Computed values

When Pb on the Au site (Pb_Au) in orthorhombic CaAuBi (Cmc2_1) (1 in 8) is calculated with DFT-r2SCAN, the N(E) within ~0.4 eV of EF is 0.286 states/eV per atom.
We ran DFT-PBEsol on Ge on the Si site (Ge_Si) (site 4 of 4) in monoclinic Co5Ni3Si4 (Pm) (1 in 8) and found that its N(E) within ~0.4 eV of EF is 0.846 states/eV per atom.